tetragonal Al2 Ga1 In2 N5 [I4̄m2] was studied in PBEsol, where its C13 equals 139.9 GPa, its C33 equals 224.1 GPa, its C44 equals 113.8 GPa, its isotropic Poisson ratio (VRH) equals 0.293, its empirically estimated Vickers hardness equals 12.28 GPa and its longitudinal acoustic velocity (polycrystalline average) equals 7.028 km/s. Be2CdHgSe4 [I-4] was studied in PBEsol, where its C13 equals 50.82 GPa, its C33 equals 80.42 GPa, its C44 equals 37.30 GPa, its isotropic Poisson ratio (VRH) equals 0.304, its longitudinal acoustic velocity (polycrystalline average) equals 4.076 km/s and its isotropic aggregate VS equals 2.162 km/s. Within PBEsol, BaAuSn [P-6m2] (remark: doubtful: it relaxed to a cell whose proportions differ from the given one's by over 8%) is found to have a C13 of 36.85 GPa, a C33 of 31.82 GPa, a C44 of 24.61 GPa, a direction-averaged Drude plasma frequency of 3.468 eV, a Drude ħω_p (ab-plane component) of 3.057 eV and a c-axis unscreened plasma energy of 4.171 eV. tetragonal Al4 As4 Ga1 Sb1 [I4̄m2] was studied in PBEsol, where its C13 equals 50.04 GPa, its C33 equals 100.1 GPa, its C44 equals 47.21 GPa, its isotropic Poisson ratio (VRH) equals 0.266, its empirically estimated Vickers hardness equals 5.620 GPa and its longitudinal acoustic velocity (polycrystalline average) equals 5.305 km/s. tetragonal Al1 Cu2 Pd1 [P4/mmm] was studied in PBEsol, where its C13 equals 139.0 GPa, its C33 equals 210.8 GPa, its C44 equals 87.04 GPa and its isotropic Poisson ratio (VRH) equals 0.342. Within PBEsol, tetragonal Pb1 Se2 Sr1 [P4/mmm] is found to have a C13 of 14.52 GPa, a C33 of 121.9 GPa, a C44 of 15.27 GPa, an isotropic Poisson ratio (VRH) of 0.269, a longitudinal acoustic velocity (polycrystalline average) of 3.645 km/s and an isotropic aggregate VS of 2.048 km/s. Within HSEsol, tetragonal As1 Br2 I1 Sr3 [P4/mmm] is found to have a C13 of 9.15 GPa, a C33 of 83.70 GPa, a C44 of 13.72 GPa, an isotropic Poisson ratio (VRH) of 0.243, a longitudinal acoustic velocity (polycrystalline average) of 3.737 km/s and an isotropic aggregate VS of 2.176 km/s. Within PBEsol, tetragonal Al4 Fe5 Si1 [P4/mmm] is found to have a C13 of 144.7 GPa, a C33 of 305.8 GPa, a C44 of 154.4 GPa, a largest atomic spin magnetic moment of 0.765 Bohr magnetons, an isotropic Poisson ratio (VRH) of 0.253 and a longitudinal acoustic velocity (polycrystalline average) of 7.667 km/s. Within PBEsol, SrPbTeO6 [P312] is found to have a C13 of 48.43 GPa, a C33 of 88.53 GPa, a C44 of 36.38 GPa, an isotropic Poisson ratio (VRH) of 0.304, a longitudinal acoustic velocity (polycrystalline average) of 4.672 km/s and an isotropic aggregate VS of 2.478 km/s. Within PBEsol, rhombohedral Cd1 In4 P4 Se1 [R3m] is found to have a C13 of 38.04 GPa, a C33 of 116.3 GPa, a C44 of 23.87 GPa, an isotropic Poisson ratio (VRH) of 0.307, a longitudinal acoustic velocity (polycrystalline average) of 4.510 km/s and an isotropic aggregate VS of 2.380 km/s. Within rVV10, rhombohedral Hf2 Pt1 Se6 [R3̄] is found to have a C13 of 16.12 GPa, a C33 of 37.96 GPa, a C44 of 9.71 GPa and an isotropic Poisson ratio (VRH) of 0.291. Within PBEsol, tetragonal Hf1 Mn1 Rh1 Ti1 [P4mm] is found to have a C13 of 131.2 GPa, a C33 of 348.6 GPa, a C44 of 63.23 GPa, an isotropic Poisson ratio (VRH) of 0.322, a longitudinal acoustic velocity (polycrystalline average) of 5.305 km/s and an isotropic aggregate VS of 2.716 km/s. hexagonal Ca1 Hg1 O2 [P6₃/mmc] was studied in HSE06, where its C13 equals 50.13 GPa, its C33 equals 258.3 GPa, its C44 equals 5.47 GPa and its isotropic Poisson ratio (VRH) equals 0.372. tetragonal In1 Ni2 Sn1 [P4/mmm] was studied in HSE12s, where its C13 equals 108.4 GPa, its C33 equals 187.4 GPa, its C44 equals 45.71 GPa, its isotropic Poisson ratio (VRH) equals 0.356, its longitudinal acoustic velocity (polycrystalline average) equals 4.428 km/s and its isotropic aggregate VS equals 2.094 km/s. Within PBEsol, tetragonal Br2 Ca1 Cl2 Rb2 [I4/mmm] is found to have a C13 of 8.02 GPa, a C33 of 33.75 GPa, a C44 of 4.89 GPa, an isotropic Poisson ratio (VRH) of 0.297, a longitudinal acoustic velocity (polycrystalline average) of 3.159 km/s and an isotropic aggregate VS of 1.696 km/s. La2O2Te [P-3m1] was studied in PBEsol, where its C13 equals 60.56 GPa, its C33 equals 163.2 GPa, its C44 equals 57.71 GPa, its isotropic Poisson ratio (VRH) equals 0.278, its longitudinal acoustic velocity (polycrystalline average) equals 4.771 km/s and its isotropic aggregate VS equals 2.645 km/s. Within PBEsol, ScPt2Ga [I-4m2] is found to have a C13 of 134.1 GPa, a C33 of 244.5 GPa, a C44 of 43.21 GPa, a direction-averaged Drude plasma frequency of 4.880 eV, a Drude ħω_p (ab-plane component) of 5.230 eV and a c-axis unscreened plasma energy of 4.091 eV. tetragonal Ca2 H5 Ir1 [I4mm] was studied in PBEsol, where its C13 equals 27.19 GPa, its C33 equals 112.8 GPa, its C44 equals 36.35 GPa, its isotropic Poisson ratio (VRH) equals 0.214, its longitudinal acoustic velocity (polycrystalline average) equals 4.603 km/s and its isotropic aggregate VS equals 2.778 km/s. tetragonal Rb2 Si1 Te4 Zn1 [I4̄2m] was studied in PBEsol, where its C13 equals 8.27 GPa, its C33 equals 55.69 GPa, its C44 equals 8.82 GPa, its isotropic Poisson ratio (VRH) equals 0.270, its longitudinal acoustic velocity (polycrystalline average) equals 2.614 km/s and its isotropic aggregate VS equals 1.467 km/s. hexagonal Hf1 S4 V1 [P6̄m2] was studied in rVV10, where its C13 equals 11.97 GPa, its C33 equals 42.04 GPa, its C44 equals 5.59 GPa, its largest atomic spin magnetic moment equals 0.914 Bohr magnetons and its isotropic Poisson ratio (VRH) equals 0.301. Within PBEsol, tetragonal Cd1 Mg2 Te4 Zn1 [P4̄m2] is found to have a C13 of 34.38 GPa, a C33 of 53.58 GPa, a C44 of 18.57 GPa, an isotropic Poisson ratio (VRH) of 0.343, a longitudinal acoustic velocity (polycrystalline average) of 3.530 km/s and an isotropic aggregate VS of 1.725 km/s. Within HISS, tetragonal Al1 In1 Li2 Se4 [I4̄] is found to have a C13 of 34.10 GPa, a C33 of 56.55 GPa, a C44 of 27.66 GPa, an isotropic Poisson ratio (VRH) of 0.297, a longitudinal acoustic velocity (polycrystalline average) of 3.983 km/s and an isotropic aggregate VS of 2.141 km/s. Within PBEsol, Zn7S2Te5 [R3m] is found to have a C13 of 32.71 GPa, a C33 of 104.7 GPa, a C44 of 22.28 GPa, an isotropic Poisson ratio (VRH) of 0.300, a longitudinal acoustic velocity (polycrystalline average) of 4.051 km/s and an isotropic aggregate VS of 2.166 km/s. Zn5S4Te [I-4m2] was studied in PBEsol, where its C13 equals 57.85 GPa, its C33 equals 94.49 GPa, its C44 equals 41.58 GPa, its isotropic Poisson ratio (VRH) equals 0.308, its longitudinal acoustic velocity (polycrystalline average) equals 4.934 km/s and its isotropic aggregate VS equals 2.599 km/s. tetragonal Cu1 Ir2 Nb1 [P4/mmm] was studied in PBEsol, where its C13 equals 228.8 GPa, its C33 equals 409.2 GPa, its C44 equals 143.1 GPa, its isotropic Poisson ratio (VRH) equals 0.307, its longitudinal acoustic velocity (polycrystalline average) equals 5.320 km/s and its isotropic aggregate VS equals 2.808 km/s. tetragonal Ga2 Y1 Zn1 [P4/mmm] was studied in HSE06, where its C13 equals 39.86 GPa, its C33 equals 146.9 GPa, its C44 equals 61.23 GPa, its isotropic Poisson ratio (VRH) equals 0.191, its longitudinal acoustic velocity (polycrystalline average) equals 4.818 km/s and its isotropic aggregate VS equals 2.978 km/s. InAl5As4P2 [P3m1] was studied in PBEsol, where its C13 equals 37.80 GPa, its C33 equals 148.8 GPa, its C44 equals 30.47 GPa, its isotropic Poisson ratio (VRH) equals 0.281, its empirically estimated Vickers hardness equals 5.670 GPa and its longitudinal acoustic velocity (polycrystalline average) equals 5.770 km/s. Within vdW-DF-C09, tetragonal Cs1 Hg1 Na1 Te2 [I4̄m2] is found to have a C13 of 14.37 GPa, a C33 of 31.26 GPa, a C44 of 12.86 GPa, an isotropic Poisson ratio (VRH) of 0.259, a longitudinal acoustic velocity (polycrystalline average) of 2.522 km/s and an isotropic aggregate VS of 1.439 km/s. hexagonal Se2 Sn1 Ta1 [P6̄m2] was studied in HSE06, where its C13 equals 21.43 GPa, its C33 equals 162.3 GPa, its C44 equals 8.00 GPa and its isotropic Poisson ratio (VRH) equals 0.322. tetragonal Cd2 Hg2 Mg1 Se5 [I4̄m2] was studied in HISS, where its C13 equals 47.55 GPa, its C33 equals 66.52 GPa, its C44 equals 25.90 GPa, its isotropic Poisson ratio (VRH) equals 0.353, its longitudinal acoustic velocity (polycrystalline average) equals 3.557 km/s and its isotropic aggregate VS equals 1.696 km/s. Within PBEsol, rhombohedral Na1 O1 S1 Y1 [R3̄m] is found to have a C13 of 39.26 GPa, a C33 of 83.52 GPa, a C44 of 45.53 GPa, an isotropic Poisson ratio (VRH) of 0.259, a longitudinal acoustic velocity (polycrystalline average) of 5.472 km/s and an isotropic aggregate VS of 3.122 km/s. Within rVV10, rhombohedral Ba2 I2 Te1 [R3̄m] is found to have a C13 of 13.15 GPa, a C33 of 21.40 GPa, a C44 of 9.06 GPa and an isotropic Poisson ratio (VRH) of 0.304.